Calculated properties

HSE06 run on ordered Hf₀.₅Zr₀.₅O₂ (Pc, no. 7), complex of a titanium-for-hafnium substitution and an aluminum-for-zirconium substitution, polar orthorhombic phase, Hf and Zr in alternate (001) planes, charge 0, spin 1/2, about C1 symmetry, nucleus: Zr with 7 O at 2.03 to 2.30 Å, 3.69 Å from the atom with the most spin (remark: a lower, rearranged state exists; the isotropic part lacks core polarization) finished: axial hyperfine parameter b of ⁹¹Zr (defined by A∥ = a + 2b) = 0.13 MHz
PBEsol on HSE06 geometries run on monoclinic ZrO2 (P21/c), N on O's site next to Ta on Zr's site, charge +1, spin 1/2, on the O site with 3 Zr at a mean 2.09 Å, about C1 symmetry, nucleus: Zr with 6 O at 2.03 to 2.26 Å and 1 N at 2.25 Å, 2.25 Å from the atom with the most spin (remark: hardly checked against measurements for such a metal; this charge is never the stable one; the isotropic part lacks core polarization) finished: axial hyperfine parameter b of ⁹¹Zr (defined by A∥ = a + 2b) = 0.37 MHz
r2SCAN on HSE06 geometries run on ZrSiO4 (I41/amd), La on Zr's site, charge 0, spin 1/2, about C1 symmetry, nucleus: Zr with 8 O at 2.05 to 2.31 Å, 2.11 Å from the atom with the most spin (remark: the defect's images may have set the spin's place; the isotropic part lacks core polarization; in a test radical the isotropic part was over 25% off the all-electron value) finished: axial hyperfine parameter b of ⁹¹Zr (defined by A∥ = a + 2b) = 0.42 MHz
r2SCAN on HSE06 geometries run on wurtzite aluminum nitride, complex of a zirconium-for-aluminum substitution and a scandium-for-aluminum substitution, charge -1, spin 1, about Cs symmetry, nucleus: Zr with 5 N at 2.09 to 2.71 Å, part of the defect and with the most spin (remark: hardly checked against measurements for such a metal; the orbital term is left out, and may be large; the isotropic part lacks core polarization; in a test radical the isotropic part was over 25% off the all-electron value) finished: axial hyperfine parameter b of ⁹¹Zr (defined by A∥ = a + 2b) = -6.36 MHz
r2SCAN on HSE06 geometries run on ferroelectric orthorhombic hafnium dioxide, complex of a zirconium-for-hafnium substitution and a carbon-for-oxygen substitution, charge +1, spin 1/2, on the O site with 4 Hf at a mean 2.18 Å, about C1 symmetry, nucleus: Zr with 7 O at 1.97 to 2.80 Å and 1 C at 2.25 Å, part of the defect, 2.25 Å from the atom with the most spin (remark: the electron may be partly the host's own; the isotropic part lacks core polarization; in a test radical the isotropic part was over 25% off the all-electron value) finished: axial hyperfine parameter b of ⁹¹Zr (defined by A∥ = a + 2b) = -0.47 MHz
r2SCAN on HSE06 geometries run on quartz (silicon dioxide) (P3₂21, no. 154), complex of a copper interstitial defect and a zirconium-for-silicon substitution, charge 0, spin 1/2, about C1 symmetry, nucleus: Zr with 4 O at 1.93 to 2.00 Å and 1 Cu at 2.61 Å, part of the defect, 2.61 Å from the atom with the most spin (remark: hardly checked against measurements for such a metal; this charge is never the stable one; the isotropic part lacks core polarization; in a test radical the isotropic part was over 25% off the all-electron value) finished: axial hyperfine parameter b of ⁹¹Zr (defined by A∥ = a + 2b) = -10.2 MHz